At the r²SCAN+D3(BJ)-ATM level, Hf₃Ti₃CN₂ (No. 157) shows a DOS within ~0.2 eV of EF of 0.906 states/eV per atom.

At the PBEsol level, SrNbO₃ (No. 186) (at 15 GPa) (remark: doubtful: the k-mesh, or the interpolation on it, may be too coarse) shows a DOS within ~0.2 eV of EF of 0.135 states/eV per atom.

According to HSE06, HfNb₂MoC₄ (No. 12) (-1.5% [001] uniaxial strain) has a DOS within ~0.2 eV of EF of 0.313 states/eV per atom.

According to LAK, Nb₃Si₂ (No. 127) (under biaxial strain of +0.8% in the (100) plane) has a DOS within ~0.2 eV of EF of 0.607 states/eV per atom.

According to AM05, La4PtNi2Pd (Pmm2) has a DOS within ~0.2 eV of EF of 0.810 states/eV per atom.

According to LDA, Co₃Ir₂Si₅ (No. 12) has a DOS within ~0.2 eV of EF of 0.511 states/eV per atom.

At the PBEsol level, WMoP₂As₂ (No. 8) (under biaxial strain of +2.25% in the (010) plane) shows a DOS within ~0.2 eV of EF of 0.184 states/eV per atom, an energy relative to the unstrained structure of 17.16 meV/atom and an average in-plane normal stress (+ tensile, − compressive) of 7.642 GPa.

At the r2SCAN level, NbSn (P213) shows a DOS within ~0.2 eV of EF of 0.429 states/eV per atom and an energy relative to the I4/mmm phase of -53.24 meV/atom.